Computed values

[PET-MAD, on structures that it relaxed and DFT didn't] (001)-oriented LiBa2Sn surface (Pnma) (remark: on (001), next to Ba and Sn): MLIP activation barrier Ea for N2 dissociation from the gas phase at MLIP-optimized geometries = 1.16 eV, energy barrier for N2(ads) dissociation from a machine learning force field (MLFF), with structures optimised by the same model = 2.49 eV, MLIP transition-state energy for N2 dissociation on MLIP-relaxed structures = 1.16 eV
[PET-MAD, on structures that it relaxed and DFT didn't] (110)-oriented Sr7CuBi2 surface (Cmc2_1) (remark: on (110), with the saddle 1.15 eV below the gas): MLIP activation barrier Ea for N2 dissociation from the gas phase at MLIP-optimized geometries = 0.00 eV